Simulation summary

crystal & symmetry & case & functional & remark & result & experimental value \\
\hline
ordered GeTe0.5Se0.5 & Pmc2_1 & ultrathin sheet, 1 layer & vdW-DF-cx & doubtful: it includes the strain energy of another functional's geometry & formation enthalpy -0.03 eV atom⁻¹ & - \\
rhombohedral Sb2Se3 & R-3m & sheet, 1 layer & PBE+D4 & - & computed direct band gap 0.889 eV & bulk Sb2Se3 (orthorhombic, Pnma): smallest direct gap = 1.17 eV (298 K) \\